formula & symmetry & case & theory & calculated E$_{g}$ [eV] \\
\hline
Cd$_{2}$Ga$_{2}$O$_{5}$ & R3m & in the unit cell of Cd$_{2}$In$_{2}$O$_{5}$ & PBEsol & 0.0 \\
W2VS5Te & P3m1 & - & rVV10 & 0.0 \\